Within MACE-MPA-0 (machine-learned potential), MgHfTa2O8 [P2, No. 3] (constrained to the MgTiTa2O8 lattice) is found to have a Voigt–Reuss–Hill shear modulus of 78.96 GPa, a Hill Young's modulus EH of 207.2 GPa, a ν (Hill average) of 0.312, a polycrystalline longitudinal sound velocity of 5.856 km/s, a S-wave velocity of the polycrystalline material of 3.061 km/s and a Debye temperature from elastic wave velocities of 453.3 K.